Task: estimate the r²SCAN result for the point defect Mn_Fe (10-fold site) in Fe6B2Si (space group Immm, no. 71) (1 of 24 replaced).
Answer: lattice parameter a 6.662 Å, b-axis lattice constant 6.903 Å, lattice constant c 7.844 Å, mean dopant–neighbour distance over the 10 closest atoms 2.471 Å and lattice volume change on a per-atom basis 0.362 %

Q: What does r2SCAN+D3(BJ) give for Te substituting for Cl (site 2 of 2) in InClBr2 (space group P1) (1 in 8)?
A: The lattice parameter a is 6.644 Å, the b-axis lattice constant is 6.669 Å, the lattice constant c is 6.724 Å, the mean dopant–neighbour distance over the 2 closest atoms is 2.847 Å and the lattice volume change on a per-atom basis is 1.683 %.

Task: estimate the r²SCAN result for TaNbCN (space group P3m1, no. 156).
Answer: lattice parameter a 2.999 Å and lattice constant c 5.731 Å

Q: What does r2SCAN+D3(BJ) give for TaPtSe5 (space group Cmcm)?
A: The lattice parameter a is 3.513 Å, the b-axis lattice constant is 12.55 Å, the lattice constant c is 14.32 Å, the ρ_calc is 8.112 g cm⁻³, the mean distance to the closest neighbouring atom is 2.525 Å and the mean interlayer distance is 6.276 Å.

Task: estimate the rVV10 result for the point defect N_Se (site 1 of 7) in ZrSn3SSe7 (space group P1, no. 1) (1 of 14 replaced).
Answer: lattice parameter a 3.907 Å, b-axis lattice constant 6.804 Å, lattice constant c 12.19 Å, mean dopant–neighbour distance over the 3 closest atoms 2.362 Å and lattice volume change on a per-atom basis -2.489 %

Q: What does r²SCAN give for LaIr2Si2 (space group Fmmm, no. 69)?
A: The lattice parameter a is 5.845 Å, the b-axis lattice constant is 5.843 Å, the lattice constant c is 10.34 Å, the ρ_calc is 10.90 g cm⁻³, the mean distance to the closest neighbouring atom is 2.575 Å and the average distance from La to its 16 nearest neighbors is 3.261 Å.

Q: What does PBEsol give for a (0001) film of FeCo4 (about 8 Å thick ({111} on the underlying cubic axes))?
A: The lattice parameter a is 3.933 Å, the mean distance to the closest neighbouring atom is 2.296 Å and the geometric thickness (center to center of the outermost atoms) is 6.898 Å.

Task: estimate the r²SCAN result for the point defect S_N (next to 4 Al, 1 Mo and 1 Zr) in ZrAlMoN3 (space group I4mm, no. 107) (6.67% S doping).
Answer: lattice parameter a 3.092 Å, lattice constant c 13.34 Å, mean dopant–neighbour distance over the 6 closest atoms 2.435 Å and lattice volume change on a per-atom basis 3.621 %

Q: What does r2SCAN+D3(BJ) give for ordered SnS1.25Se0.25Te0.5 (space group Pm, no. 6)?
A: The lattice parameter a is 6.541 Å, the b-axis lattice constant is 3.777 Å and the lattice constant c is 12.46 Å.

Q: What does r²SCAN give for the point defect Au_Cu in W2CoPt4Cu (space group Pmmm, no. 47) (1 of 4 replaced)?
A: The lattice parameter a is 3.857 Å, the b-axis lattice constant is 3.863 Å, the lattice constant c is 7.841 Å, the mean dopant–neighbour distance over the 12 closest atoms is 2.810 Å and the lattice volume change on a per-atom basis is 1.224 %.

Q: What does r²SCAN give for the point defect Fe_Co in Ru2CoAl3 (space group I4/mmm, no. 139) (12.5% Fe doping) (remark: doubtful)?
A: The lattice parameter a is 4.158 Å, the lattice constant c is 17.71 Å, the mean dopant–neighbour distance over the 8 closest atoms is 2.646 Å and the lattice volume change on a per-atom basis is 0.800 %.

Task: estimate the r²SCAN result for the point defect S_Se in ordered InTe0.5Se0.5 (space group R-3m, no. 166) (1 of 7 replaced).
Answer: lattice parameter a 4.284 Å, lattice constant c 20.76 Å, mean dopant–neighbour distance over the 6 closest atoms 2.894 Å and lattice volume change on a per-atom basis -0.716 %

Task: estimate the PBEsol result for Ta2NbIn2S6 (space group C2, no. 5).
Answer: lattice parameter a 9.948 Å, b-axis lattice constant 5.743 Å and lattice constant c 8.534 Å

Task: estimate the HSE06 result for the point defect Ge_Mo in fergusonite-type calcium molybdate (1 of 4 replaced).
Answer: lattice parameter a 5.230 Å, lattice constant c 11.48 Å, mean dopant–neighbour distance over the 4 closest atoms 1.775 Å and lattice volume change on a per-atom basis -0.251 %

Task: estimate the PBEsol result for the point defect Pt_Ru in LaYRu4 (space group F-43m, no. 216) (1 of 16 replaced).
Answer: lattice parameter a 7.547 Å, mean dopant–neighbour distance over the 6 closest atoms 2.716 Å and lattice volume change on a per-atom basis 0.469 %

Q: What does r²SCAN give for PdPtGe (space group P31m)?
A: The lattice parameter a is 6.587 Å and the lattice constant c is 3.682 Å.